Crystal  Space group  System  Theory  Remark  Result
trigonal Pt1 Rh2  P-3m1  -  TM  -  DOS within ~0.2 eV of EF 1.565 states/eV per atom; mean magnitude of the group velocity on the Fermi surface 4.167 10⁵ m/s
PtPd8Sn2  -  (001) film, about 12 Å thick (on the ordered crystal's own axes), with Cu for the outermost Pd  HSE06 hybrid DFT  doubtful  DOS within ~0.2 eV of EF 0.422 states/eV per atom
monoclinic Bi1 Ga1 Se3  P2₁/m  (001) slab, 20.0 Å film  HSE06 hybrid DFT  -  calculated min. direct gap 1.171 eV
monoclinic Hg2 S3 Se1 Zn2  Cm  (010) slab, 4.0 Å film  HSE06 hybrid DFT  -  calculated Eg 3.00 eV